Task: estimate the r²SCAN result for CuLa2As3O in Pnma.
Answer: field gradient Vzz (Cu) 0.68 ×10²¹ V/m², field gradient's asymmetry (Cu) 0.42, quadrupole coupling size (Cu) 3.61 MHz, highest NQR line (Cu) 1.86 MHz, field gradient Vzz (O) 0.78 ×10²¹ V/m² and field gradient's asymmetry (O) 0.08

Task: estimate the r²SCAN result for In2Pt2Rh4B in I4/mmm.
Answer: field gradient Vzz (Rh) -2.52 ×10²¹ V/m², field gradient's asymmetry (Rh) 0.86, field gradient Vzz (In) -2.06 ×10²¹ V/m², field gradient's asymmetry (In) 0.00, quadrupole coupling size (In) 38.4 MHz and highest NQR line (In) 6.40 MHz

Q: What does r²SCAN give for Sn2ZnMgSr in I-4m2?
A: The field gradient Vzz (Sn) is -17.0 ×10²¹ V/m² and the field gradient's asymmetry (Sn) is 0.77.

Q: What does r²SCAN give for Ni4Hf2ScGe4 in Immm?
A: The field gradient Vzz (Sc) is -0.58 ×10²¹ V/m², the field gradient's asymmetry (Sc) is 0.08, the quadrupole coupling size (Sc) is 3.09 MHz, the highest NQR line (Sc) is 0.661 MHz, the field gradient Vzz (Hf) is -10.5 ×10²¹ V/m² and the field gradient's asymmetry (Hf) is 0.70.

Q: What does r²SCAN give for InPt2Ge in Pbcm?
A: The field gradient Vzz (In) is -8.44 ×10²¹ V/m², the field gradient's asymmetry (In) is 0.79, the quadrupole coupling size (In) is 158 MHz, the highest NQR line (In) is 24.9 MHz, the field gradient Vzz (Ge) is -6.18 ×10²¹ V/m² and the field gradient's asymmetry (Ge) is 0.72.

Task: estimate the r2SCAN+rVV10 result for AgY3Ca3Te8 in R-3m.
Answer: field gradient Vzz (Ag) 0.59 ×10²¹ V/m², field gradient's asymmetry (Ag) 0.00, field gradient Vzz (Ca) 0.99 ×10²¹ V/m², field gradient's asymmetry (Ca) 0.12, quadrupole coupling size (Ca) 0.977 MHz and highest NQR line (Ca) 0.209 MHz

Q: What does r2SCAN+rVV10 give for MnZnTe2 in P-4m2?
A: The field gradient Vzz (Zn) is 0.27 ×10²¹ V/m², the field gradient's asymmetry (Zn) is 0.00, the quadrupole coupling size (Zn) is 0.800 MHz, the highest NQR line (Zn) is 0.240 MHz, the field gradient Vzz (Mn) is -1.02 ×10²¹ V/m² and the field gradient's asymmetry (Mn) is 0.00.

Q: What does r²SCAN give for LaRbP4O12 in P21?
A: The field gradient Vzz (Rb) is 5.78 ×10²¹ V/m², the field gradient's asymmetry (Rb) is 0.48, the quadrupole coupling size (Rb) is 18.7 MHz, the highest NQR line (Rb) is 9.69 MHz, the field gradient Vzz (La) is -5.37 ×10²¹ V/m² and the field gradient's asymmetry (La) is 0.41.